Calculated properties

compound & case & method & remark & result \\
\hline
amorphous In-Zn mixed oxide with a molar In-to-Zn ratio of 5:1 & In atom (bonded to 6 O at 2.12 to 2.29 Å), sample 4, generated by quenching, no defect introduced & HSE06 on r2SCAN geometries & such values missed their lab check, which had only other elements; a learned potential made the glass & indium-115 quadrupolar coupling C_Q 177 MHz \\
reaction TiCp2* → Ti(Cp)* + (Cp)* on Si-terminated TiSi(210) (axes b < c < a) & - & harmonic transition-state theory on r2SCAN+rVV10//rev-vdW-DF2 & the same calculation in rev-vdW-DF2 missed its lab check on barriers; DFT didn't follow the whole path & log10(k_rev/s⁻¹) at 300 °C, per site at unit coverages 3.7 \\
dissociation step *RhH(CO)₄ → *RhH(CO)₃ + *CO on O/Rh(111) with 7.9 O atoms per nm² already on the surface & lateral cell area: 1.01 nm² & optB88-vdW//rev-vdW-DF2 & the same calculation in rev-vdW-DF2 missed its lab check on clean surfaces' barriers; the layer rearranges into a higher form than its reference, and a lower one may exist; the search may have missed a lower arrangement of the layer; no saddle, and the path may rise further & apparent activation energy along the proposed path, relative to the reactant in the gas phase -1.47 eV \\
formation of [WO₃(C₂H₄NO₂)₂]²⁻ from [WO₃(C₂H₄NO₂)(OH)]²⁻ and C₂H₅NO₂ in aqueous solution with release of H₂O & ligand, in any protonation state: glycinate & DLPNO-CCSD(T)/CBS//B3LYP-D4 plus ωB97M-V/SMD solvation with no outer waters & not checked against measurements, and ωB97M-V/SMD's mean absolute error on binding constants is 9.3 log units & logarithm of the equilibrium constant (log_10 K) at 25 °C 4.0 \\
amorphous In-Ga mixed oxide with a molar In-to-Ga ratio of 2:1 & In atom (bonded to 5 O and 1 H; to 6 O without the defect; 2.12 Å from the defect) at an O vacancy holding one H (charge +1; as H on metal; the missing O was bonded to 4 In; nearest metals In at 2.0 Å, In at 2.2 Å, In at 2.3 Å, In at 2.6 Å and In at 3.6 Å) & HSE06 on r2SCAN geometries & such values missed their lab check, which had only other elements; a learned potential made the glass; the sign means little, as η is near 1 & indium-115 quadrupolar coupling C_Q -221 MHz \\
gas-phase dissociative electron attachment e⁻ + Co(acac)(C2H4) → Co(C2H4) + acac⁻ & acac: acetylacetonato & B2GP-PLYP-D3(BJ)//ωB97X-D3(BJ) & not checked against measurements; spin-contaminated; a ground state's spin is unsure & thermodynamic threshold (T = 0 K) 2.11 eV \\
NiCl₂ on Ni-terminated δ-Ni₂Si(100) (b < a < c setting) with 13.4 Si nm⁻² preadsorbed & lateral cell area: 1.05 nm² & r2SCAN+rVV10//rev-vdW-DF2 & the same calculation in rev-vdW-DF2 missed its lab check on clean surfaces; the surface itself rearranges; it may split as it lands & E_ads (negative if bound) -3.37 eV; coverage-induced change in adsorption energy from the clean surface (positive if weaker) 0.32 eV \\
surface obtained from clean α-Al₂O₃(0001) by exchanging 5.1 O/nm² for 2 Cl apiece & reaction O(surface) + 2 HCl(g) → 2 Cl(surface) + H2O(g), A = 1.37 nm² per surface cell & RPBE//r2SCAN+rVV10 & not checked against measurements; a rebuilt layer, which a real surface needn't reach & mean energy of reaction for raising the coverage from 2.9 per nm² to this value 0.55 eV \\
α-cristobalite SiO2(101) with 4.9 single silanols per nm² & Ta atom (in C6H18N3Ta; bonded to 3 N, and to O of the surface) of the adsorbed product of the step O-Ta(NMe2)4* + H → O-Ta(NMe2)3* + HNMe2 (earlier: Ta(NMe2)5 binds at O-H and loses NMe2 as HNMe2), coverage 0.61 per nm² & HSE06 ΔSCF on r2SCAN+rVV10 geometries & not checked against measurements; the product may have lower forms; about the mean of a spin-split line; less sure for a transition metal in a compound & Ta 4f7/2 XPS shift relative to Ta bonded to 5 N in pentakis(dimethylamido)tantalum vapor 0.23 eV \\
gaseous ZrF4(NCMe) & name: (acetonitrile)tetrafluorozirconium & B2GP-PLYP-D3(BJ)//ωB97X-D3(BJ) & not checked against measurements & vertical detachment energy of the rearranged anion 3.00 eV \\
WOF4 adsorbed on Si-terminated tetragonal WSi2(112) precovered with 14.5 Si per nm² & 1.24 nm² cell & RPBE//rev-vdW-DF2 & the same calculation in rev-vdW-DF2 missed its lab check on clean surfaces; an adsorbed state may be short-lived; the search may have missed a lower arrangement of the layer & E_ads (negative if bound) -0.05 eV; coverage-induced change in adsorption energy from the clean surface (positive if weaker) -0.03 eV \\
gaseous Ni(OH)(dmamp)⁻ & anion of: (1-dimethylamino-2-methyl-2-propoxo)(hydroxo)nickel & ωB97M-V//ωB97X-D3(BJ) & - & GS spin multiplicity 2 \\
a free-standing (001) film of 6 cation layers cut from monoclinic (P21/c) ZrO2 & 2×1 cell, bare, doped with 2 Al for Zr and 1 O vacancy per 54 Å² cell, dopants in the outermost cation layer & r2SCAN+rVV10 & not checked against measurements & E_sol(Al) w.r.t. α-Al₂O₃ and monoclinic ZrO₂ 0.280 eV per Al; change in vacuum-level offset upon doping (face nearer the dopants minus far face) 0.03 eV \\
W(C₂H₅)Br₄* → WBr₄* + C₂H₅* on W(110) & - & harmonic transition-state theory on RPBE//rev-vdW-DF2 & only an estimate, as no saddle converged; a reactant or product has no intact minimum & log10(k_rev/s⁻¹) at 300 °C, per site at unit coverages -1.9 \\
C₂H₆_ads on iridium (100) & - & rev-vdW-DF2 & - & maximum C–H bond distance in the adsorbate 1.12 Å; r(C–C) within the adsorbate 1.52 Å \\
amorphous Ga-Zn oxide (Ga:Zn = 5:1) & Ga atom (bonded to 4 O; to 5 O without the defect; 1.82 Å from the defect) at an O vacancy (charge +2; the missing O was bonded to 3 Ga; nearest metals Ga at 1.8 Å, Ga at 2.4 Å, Ga at 2.6 Å, Ga at 2.9 Å and Ga at 3.3 Å) & HSE06 on r2SCAN geometries & such values missed their lab check; a learned potential made the glass; includes a lasting rearrangement of the glass; the sign means little, as η is near 1 & ⁷¹Ga C_Q 10.8 MHz \\